r²SCAN+D4 run on ZnSbO2Br [P4mm], orbitals: Br O Sb Zn finished: ionisation energy of a free-standing layer = 4.87 eV, vacuum potential step across an isolated monolayer = 4.15 eV, theoretical ΔE_g (free-standing 1L − bulk) = -2.42 eV, isolated-layer net areal moment density m/A = 0 μB per nm², exfoliation energy = 77.0 meV Å⁻²